Computed values

[harmonic transition-state theory on optB88-vdW//rev-vdW-DF2] the reaction Ir(hfac)(CO)2* → Ir(CF3C(O)CC(CF3)O)(CO)2* + H* on Ir(111) precovered with 6.2 CH3 per nm², 1.61 nm² cell, hfac: hexafluoroacetylacetonate (remark: the same calculation in rev-vdW-DF2 missed its lab check on clean surfaces' barriers; the barrier may be too high, as the path starts above the reactants' lowest state; may be too fast, as any rise to the separated fragments isn't counted): log10 of the forward rate constant in s⁻¹ (200 °C) = -13.5, log10 of the forward rate constant in s⁻¹ (300 °C) = -9.1, log10 of the forward rate constant in s⁻¹ (400 °C) = -5.9, log10 of the reaction probability per collision from the gas (300 °C, if the layer doesn't block it) = -13.1
[harmonic transition-state theory on rev-vdW-DF2] reaction Mo(PhEt)2* → Mo(PhEt)* + PhEt* on Mo(110) precovered with 4.6 O per nm², 1.75 nm² cell, PhEt: ethylbenzene (remark: this method missed its lab check on clean surfaces' barriers; the path may rise further; only an estimate, as no saddle converged; may be too fast, as any rise to the separated fragments isn't counted): log10 of the forward rate constant in s⁻¹ (200 °C) = 2.8, log10 of the forward rate constant in s⁻¹ (300 °C) = 4.4, log10 of the forward rate constant in s⁻¹ (400 °C) = 5.5